First-principles data

BaMg2Sb2 [P-3m1]
functional: r2SCAN+rVV10
bulk modulus: 41 GPa